Simulation summary

## NaMn2H2Si3BO11 (space group P-1)
r²SCAN+U results
shear modulus: 46.4 GPa
Young's modulus E: 118 GPa
lateral contraction ratio ν: 0.27
density: 3.18 g/cm^3
K: 81.1 GPa
universal anisotropy: 0.59

## tetragonal C8H9BCuF6N4 (space group P4/nbm, tetragonal)
r²SCAN+rVV10 results
minimum C–H interatomic distance: 1.08 Å
minimum H–F interatomic distance: 1.12 Å
minimum C–N interatomic distance: 1.34 Å
minimum B–F interatomic distance: 1.41 Å
minimum Cu–N interatomic distance: 2.01 Å